| compound | theory | remark | result |
|---|---|---|---|
| Im-3m Fe(110) on F-43m AlP(110) | r2SCAN+rVV10 | this method failed a lab check: work of separation | work of separation 2.91 J/m^2 |
| Pnna BiNbO4(010) on P42/mnm SnO2(101) | r2SCAN+rVV10 | - | work of separation 1.03 J/m^2; shortest nearest-neighbour distance across the interface 2.19 Å; interface dipole -2.51 eV |